Simulation summary

crystal & symmetry & case & method & remark & result & measured \\
\hline
AlBNP & Pmm2, orthorhombic & - & optB86b-vdW & - & electronic density of states near the Fermi level (within about 0.2 eV) 0.164 states/eV per atom; average vF 8.413 10⁵ m/s & - \\
K2PtSeS & C2/c, monoclinic & - & r2SCAN & - & static εr 9.0 & - \\
Zn4Hf3SnO12 & P-1, triclinic & - & r2SCAN & - & maximum zone-centre vibrational frequency of the computational cell 750.9 1/cm & - \\
BaCaAu4Si4 & Cmmm, orthorhombic & - & PBEsol & without LO-TO splitting & highest-frequency Γ mode without LO–TO splitting 398 1/cm & - \\
ZrS2 & C2/m, monoclinic & - & r2SCAN+D3(BJ)-ATM & doubtful: it includes the strain energy of another functional's geometry & formation energy -1.83 eV per atom & ZrS2 (hexagonal, P-3m1): formation enthalpy = -577.4 kJ/mol, or -1.995 eV/atom (298 K) \\
Mn2GaSi & Cmmm, orthorhombic & - & HSE06 & - & magnetic moment per atom 2.01 μB per atom & - \\
NaScTiPbO6 & R3, rhombohedral & - & HSE06 & doubtful: it includes the strain energy of another functional's geometry & ΔE_mix vs. R3 NaScPb2O6 and R3 NaScTi2O6 3.499 meV atom⁻¹ & - \\
RbNaAg2Te2 & P-3m1 & - & B1WC & - & computed band gap Eg 1.38 eV & - \\
AlBAs2 & R3m, rhombohedral & - & TPSS & - & cell volume per atom 18.6 Å^3/atom & - \\
SrAu2Te2 & P-3m1, trigonal & - & rev-vdW-DF2 & - & bulk modulus K 38 GPa & - \\
Ga4Sb3As & Cm, monoclinic & - & PBEsol & - & cell volume per atom 27.0 Å^3/atom & - \\
InGa2P3 & I-4m2, tetragonal & at 8 GPa & HSE06 & - & cell volume per atom 20.2 Å^3/atom & - \\